{"formula": "IrLa6P2S3", "sg": "C2/m", "xc": "r2SCAN+rVV10", "5d orbital population per La atom (occupied states)": 2.0, "4f orbital population per La atom (occupied states)": 0.2, "occupied La 4f band centre relative to E_F [eV]": -2.49, "5d orbital population per Ir atom (occupied states)": 8.1, "occupied Ir 5d band centre relative to E_F [eV]": -2.62, "3p orbital population per P atom (occupied states)": 3.8}
{"formula": "Sr3Pt4Si4", "sg": "Immm", "xc": "DFT-r2SCAN", "shortest Si–Si distance [Å]": 2.37, "Pt–Si nearest-neighbor distance [Å]": 2.43, "Sr–Si nearest-neighbor distance [Å]": 3.22, "Sr–Pt nearest-neighbor distance [Å]": 3.25}
{"formula": "NaCl-type ytterbium monosulfide", "xc": "DFT-r2SCAN", "reflection dip wavelength λ_dip [nm]": 470, "dip reflectance [%]": 14}
{"formula": "La3Mn2C6", "sg": "P63/m", "xc": "DFT-r2SCAN", "largest magnetic moment from the spin density integrated over an atomic sphere [Bohr magnetons]": 3.83, "E(best non-AM order) − E(best AM order) [meV per magnetic atom]": -14}
{"formula": "Ba5Re3O15Cl", "sg": "P63cm", "xc": "DFT-HSE06", "computed smallest direct band-gap energy E_g,dir [eV]": 4.14, "computed band gap with SOC [eV]": 4.09, "computed direct band gap with SOC [eV]": 4.11}
{"formula": "PuCsBr6", "sg": "R-3m", "xc": "r2SCAN+rVV10", "V/N [Å^3/atom]": 36.5}
{"formula": "In2Sr3As4", "sg": "C2/m", "xc": "r2SCAN+rVV10", "VB1–VB2 splitting [eV]": 0.24}
{"formula": "Zr10GeBi6", "sg": "P-31m", "xc": "DFT-r2SCAN", "4d orbital population per Zr atom (occupied states)": 3.2, "occupied Zr 4d band centre relative to E_F [eV]": -2.05, "4s orbital population per Ge atom (occupied states)": 1.3, "occupied Ge 4s band centre relative to E_F [eV]": -9.10, "4p orbital population per Ge atom (occupied states)": 3.1, "occupied Ge 4p band centre relative to E_F [eV]": -2.80}